Simulation summary

[r2SCAN+rVV10] XeF2 adsorbed on bare Co(0001), coverage 1.19 per nm², reacted: split into Xe (unbound) and 2 × F (on Co), 2 Xe-F bonds opened: shortest bond from adsorbate F to surface Co = 2.00 angstrom